With HSE, we obtain for H_i near the a-HfO2/a-InGaZnO4 interface (5.8 Å into the amorphous InGaZnO4 from interface 1, bonded to 1 O at charge +1, bonded to 1 Ga + 1 In + 1 Zn at charge -1, Fermi level at the VBM of amorphous InGaZnO4, against H2 molecules) (remark: one site in one model; not checked against measurements) an E_f (q = +1) of -3.08 eV and an E_f (q = -1) of 3.75 eV.

Calculations on a Ga atom (bonded to 4 O; 2.80 Å from the defect) at interstitial H (charge +1; as a hydroxyl; nearest metals Ga at 2.3 Å, In at 2.5 Å, Ga at 2.7 Å, Ga at 2.8 Å and In at 3.1 Å) in amorphous In-Ga-O with In:Ga = 1:2 with r²SCAN (remark: such values missed their lab check; a learned potential made the glass) yield a C_Q(⁷¹Ga) of 15.3 MHz and an asymmetry parameter η of the electric field gradient tensor of 0.50.

Calculations on the initial uptake of triethylaluminium after the inhibitor (dimethylamino)trimethylsilane (100 Pa; a full layer wherever it stays) on clean Mo(110) surface versus an a-SiO2 surface with 4.1 OH groups per nm² (precursor at 10 Pa) with transition-state theory on optB88-vdW//r2SCAN+rVV10 (no better than guessing on published processes) (remark: r2SCAN+rVV10 missed its lab check on sticking probabilities; first steps on ideal surfaces, not a film's selectivity; one patch of a glass that a learned potential made; the slab has a lower form; this approach missed its lab check on selectivity; uptake on Mo(110) may be too high; uptake on SiO2 may be too high) yield a log10 of the Mo(110)/SiO2 uptake rate ratio at 150 °C of 18.1.

With transition-state theory on r2SCAN+rVV10, we obtain for the reaction H2 → H* + H* (on the surface's metal atoms) on Ru(0001) with a (2×2) overlayer of 0.25 ML O in hcp hollow sites (1.01 nm² cell, gas at 10 Pa) (remark: this method missed its lab check on barriers) an Arrhenius Ea of the reaction from the adsorbed state at 250 °C of 0.03 eV, a log10 of the pre-exponential factor for the reaction from the adsorbed state in s⁻¹ at 250 °C of 12.9, a log10 of the rate constant from the adsorbed state in s⁻¹ at 250 °C of 12.6, a log10 of the rate constant of the reverse reaction in s⁻¹ at 250 °C of 11.2 and a log10 of the fraction of impinging molecules that react at 250 °C of 0.0.

With harmonic transition-state theory on r2SCAN+rVV10//rev-vdW-DF2, we obtain for the dissociation of adsorbed Al(CH3)3Cl into adsorbed Al(CH3)3 and Cl on Rh(211) (remark: the same calculation in rev-vdW-DF2 missed its lab check on barriers; the saddle is mainly another motion than the bond's breaking; the slab's lower magnetic state isn't used; further bonds break past the saddle) a log10 kb (s⁻¹ per site, unit coverages) at 300 °C of -0.7.

Calculations on one impact of a neutral 4 eV Xe atom on clean (111) surface of platinum (incident at 45° from the normal, on a line that passes 1.40 Å from Pt at the top and 1.12 Å from Pt at the top, slab at 0 K, depths below the host's highest atom, negative above it) with r2SCAN molecular dynamics (remark: one trajectory, not a mean) yield a rise in potential energy 1.3 fs into the simulation of -0.06 eV, a rise in potential energy 27.2 fs into the simulation of -0.10 eV, a rise in potential energy 53.7 fs into the simulation of -0.12 eV, a rise in potential energy 80.2 fs into the simulation of -0.02 eV, a rise in potential energy 107.4 fs into the simulation of 0.40 eV and a rise in potential energy 136.8 fs into the simulation of 1.23 eV.

With r²SCAN, we obtain for an In atom (neighbours O at 2.10, 2.11, 2.17 and 2.41 Å; nearest metal Zn at 2.98 Å; 2.06 Å from the defect) with the most spin in its sphere at an O vacancy (charge +1; the missing O was bonded to 2 In and 1 Ga; nearest metals In at 2.1 Å, In at 2.2 Å, Ga at 3.0 Å, In at 3.2 Å and Ga at 3.5 Å) in non-crystalline InGaZnO4 (remark: a learned potential made the glass; it may ionize in a larger cell; this form is never the stable one in HSE06) a l = 0 component of the spin population in the atom's PAW augmentation sphere of 0.144 electrons, a p-electron spin moment of the atom within its PAW sphere of 0.073 electrons and a l = 2 spin population in the atom's PAW augmentation sphere of -0.002 electrons.

With r2SCAN+rVV10, we obtain for the reaction H* + H* → H2(g) (recombinative desorption) at an adatom and the nearest rest atom (Si-H and Si-H) on otherwise clean Si(111)2×2 with adatoms (1.54 nm² cell) (remark: not checked against measurements) an energy change of reaction, final state = separated products of 1.70 eV, a reaction energy, final state = products on the surface before desorption of 1.67 eV and an E_des of the gaseous product of 0.03 eV.

Calculations on the gas-phase dissociation Zr(CH2SiMe3)Cl3 → ZrCl3 + CH2SiMe3 with PBE0-D3(BJ)//ωB97X-D3(BJ) (remark: not checked against measurements) yield a bond dissociation energy (BDE) at 0 K of 3.14 eV.

Calculations on the Mg + Ca system (two neutral atoms in free space) (lowest electronic state found, relative to the separate atoms) with scalar-relativistic Hartree-Fock (remark: not checked against measurements) yield an interaction energy at a separation of 0.9 Å of 107.1 eV, an interaction energy at a separation of 1 Å of 76.73 eV, an interaction energy at a separation of 1.1 Å of 54.48 eV, an interaction energy at a separation of 1.2 Å of 38.48 eV, an interaction energy at a separation of 1.3 Å of 27.42 eV and an interaction energy at a separation of 1.4 Å of 19.97 eV.

Calculations on a Pt interstitial defect in 4H-SiC [P63mc] (net spin 0 μB at charge +2 and 1 μB at charge +1) with DD-r2SCAN + one-dimensional multiphonon theory with HSE06 coupling (remark: from an extrapolated curve; such values missed their lab check badly, and real capture can be far faster) yield a direct multiphonon hole capture cross-section at 300 K, charge state +1 of 4.1e-17 cm².

With r2SCAN+rVV10//rev-vdW-DF2, we obtain for *CHCHO + *O → *CCHO + *OH on Mo(321) (remark: the same calculation in rev-vdW-DF2 missed its lab check) an activation barrier with respect to the separately adsorbed reactants of 1.16 eV.

Calculations on an O atom (neighbours Zn at 1.93 Å (which has 2 O), Zn at 2.05 Å (4 O), In at 2.14 Å (5 O), In at 2.15 Å (5 O); 3.14 Å from the defect) at an O vacancy (charge 0; the missing O was bonded to 1 In and 3 Zn; nearest metals Zn at 1.5 Å, Zn at 1.7 Å, Zn at 1.8 Å, In at 2.3 Å and Zn at 3.3 Å) in amorphous 1:1:4 indium-gallium-zinc oxide (1 eV broadening, energy scale calibrated to ZnO's measured peak) with r2SCAN with a full core hole (remark: not checked against measurements; a learned potential made the glass) yield an O K-edge σ_abs at peak 1 of 3 of 0.80 Mb, an oxygen K-edge photoabsorption cross section at peak 2 of 3 of 0.86 Mb and a maximum cross-section of the 3rd of 3 peaks in the O K-edge absorption spectrum of 0.43 Mb.

Calculations on an O atom (bonded to 2 In and 2 Zn; 2.36 Å from the defect) at interstitial H (charge -1; as H on metal; nearest metals In at 1.8 Å, In at 1.9 Å, Zn at 2.2 Å, Zn at 2.9 Å and Zn at 3.2 Å) in amorphous 1:1:2 indium-gallium-zinc oxide with LAK on r2SCAN geometries (remark: such values missed their lab check; a learned potential made the glass; usually not the lowest form at this charge; includes a lasting rearrangement of the glass) yield a ¹⁷O NMR quadrupolar coupling parameter C_Q of 2.35 MHz.

With r2SCAN+rVV10, we obtain for a polar Pca2_1 Hf0.5Zr0.5O2(111) slab between the (0001) faces of two ruthenium electrodes shorted together (6 cation planes thick, ordered alloy, hcp Ru strained to fit the film, abrupt single-domain model, polarization counted from cubic fluorite, with 1/4 O removed for each outermost cation at its top interface, polarized away from the top interface) (remark: not checked against measurements) a top-contact Schottky barrier for electrons minus that of the stoichiometric contact of -0.14 eV.

With LAK on r2SCAN geometries, we obtain for an O atom (bonded to 1 In, 1 Ga and 2 Zn; 2.54 Å from the defect) at an O vacancy holding one H (charge +1; as H on metal; the missing O was bonded to 1 In and 3 Zn; nearest metals Zn at 2.0 Å, Zn at 2.1 Å, Zn at 2.4 Å, In at 2.5 Å and In at 3.0 Å) in amorphous 3:1:1 indium-gallium-zinc oxide (remark: such values missed their lab check; a learned potential made the glass) a ¹⁷O NMR quadrupolar coupling parameter C_Q of -2.89 MHz.

With rev-vdW-DF2, we obtain for SiH2Cl2 adsorbed on Ni-terminated δ-Ni2Si(100) (axes b < a < c) a ΔZPE_ads of -0.04 eV, a net adsorbate charge (Bader partitioning of the electron density) of -0.10 e, a work function shift on adsorption at 1 adsorbate per 1.05 nm² of 0.59 eV and a highest-frequency harmonic mode of the adsorbate of 1791 cm⁻¹.

Calculations on the reaction MoH2F(g) → MoH2(g) + F(g) with CCSD(T)//ωB97X-D3(BJ) (remark: not checked against measurements) yield a bond dissociation energy (BDE) at 0 K of 5.19 eV.

Calculations on the reactant complex of the gas-phase ligand exchange Cu(dmap)2 + BH3 → CuH(dmap) + BH2OCH(CH2N(CH3)2)(CH3) (doublet; dmap: 1-dimethylamino-2-propoxide) with ωB97X-D3(BJ) yield a Cu–O distance (bond broken in the reaction) of 1.98 Å, a Mayer bond order of the Cu–O bond broken in the reaction of 0.90, a B–H distance (bond broken in the reaction) of 1.25 Å, a Mayer bond order of the B–H bond broken in the reaction of 0.92, a separation of the copper and hydrogen atoms between which the reaction forms a bond of 2.28 Å and a Cu-H Mayer bond order (bond formed by the reaction) of 0.09.

Calculations on W [Im-3m] (in biaxial tension in (100), equal strains in the plane, free along its normal) with r²SCAN yield an average in-plane true stress at 9.5% biaxial strain of 35.4 GPa and an average in-plane true stress at 10% biaxial strain of 32.5 GPa.

Calculations on slip by 1/3[2-1-10] on (0001) in Mg [P63/mmc] with RPBE on r2SCAN geometries (remark: not checked against measurements) yield an unstable stacking energy, atoms relaxed only perpendicular to the fault plane of 258 mJ/m².

Calculations on an Si2N• center near the Si2N2O/Si(001) interface (0.4 Å into the amorphous Si2N2O from interface 1) with HSE (remark: one site in one model; one charge is only metastable; the defect moves or rebonds away from this site; a nearby site is lower; a lower state of another sort isn't counted; this method missed its lab check) yield an ε(0/-1) − E_VBM, Si of 1.60 eV.

With optB88-vdW//r2SCAN+rVV10, we obtain for the reaction Mo(cht)(CO)3 → Mo(cht)(CO)2* + CO (Mo(cht)(CO)3 = tricarbonyl(cycloheptatriene)molybdenum) at a full inhibitor layer of acetylacetone (enol) (bound by Hacac + OH* → C5H7O2* + H2O; 3.6 per nm²) on a-Al2O3 (7.2 OH/nm²) (1.11 nm² cell) (remark: not checked against measurements; a surface atom is drawn up, over an unknown barrier; one patch of a glass that a learned potential made; the slab has a lower form) a reaction energy with the products still adsorbed, referenced to the separated reactants of 1.33 eV and a reaction energy including product desorption, relative to the separated reactants of 1.71 eV.

With ωB97M-V//ωB97X-D3(BJ), we obtain for the gas-phase protolysis Mo(CH2CHCH2)Cp(CO)2 + CH3OH → Mo(CH3O)Cp(CO)2 + CH3CHCH2 an Eckart tunneling correction factor for the highest transition state at 100 °C of 2.9, an Eckart tunneling correction factor for the highest transition state at 200 °C of 1.9, an Eckart tunneling correction factor for the highest transition state at 300 °C of 1.5 and an Eckart tunneling correction factor for the highest transition state at 400 °C of 1.4.